Simulation summary

The (210) surface of D03 Fe3Ga (Fm-3m) was studied in r2SCAN, where its surface energy equals 2.00 J/m2.